{"formula": "lutetium oxide bromide", "sg": "R3̄m, #166", "xc": "HSE06+D3", "heat of formation [eV per atom]": -3.09}
{"formula": "H₅IO₃", "sg": "C2, #5", "xc": "r2SCAN+D4", "D_calc [g cm⁻³]": 2.46, "formation energy with respect to competing phases [meV per atom]": 81}
{"formula": "Sr4Cr2W2O11", "sg": "I4/mmm", "xc": "r²SCAN", "V/N [Å^3/atom]": 12.8}
{"formula": "Mn4FeSb5", "sg": "C2/m", "xc": "r²SCAN", "heat of formation [eV per atom]": -0.15}
{"formula": "GaBe₂LiSe₄", "sg": "I4̄, #82", "xc": "HSE", "theoretical direct band gap [eV]": 3.08, "D_calc [g cm⁻³]": 4.33, "formation energy with respect to competing phases [meV per atom]": 33}
{"formula": "TiKH₅", "sg": "P4/n, #85", "xc": "GGA-PBE", "V/N [Å^3/atom]": 9.5}
{"formula": "layered lithium cobaltate", "xc": "r2SCAN+rVV10", "D_calc [g cm⁻³]": 5.17, "formation energy with respect to competing phases [meV per atom]": -54, "cohesive energy of the solid [eV per atom]": 4.87, "measured": "density 5.05 g/cm³ (layered rhombohedral)"}
{"formula": "FeTcF6", "sg": "R-3", "xc": "r²SCAN", "heat of formation [eV per atom]": -2.45}
{"formula": "EuInGeH", "sg": "P3m1", "xc": "r²SCAN", "net spin moment [μB per atom]": 1.75}
{"formula": "potassium triiodide", "sg": "C2/m, #12", "xc": "GGA-PBE", "V/N [Å^3/atom]": 59.7}
{"formula": "wurtzite MnO", "sg": "P63mc", "case": "transition: Néel", "xc": "r2SCAN+U fit to orders", "Weiss temperature θ from a fit to spin-configuration energies [K]": -884, "measured": "MnO (fcc, Fm-3m): Curie-Weiss temperature -610 K"}
{"formula": "sodium metaaluminate", "sg": "P4₁2₁2, #92", "xc": "r²SCAN", "bulk modulus [GPa]": 86}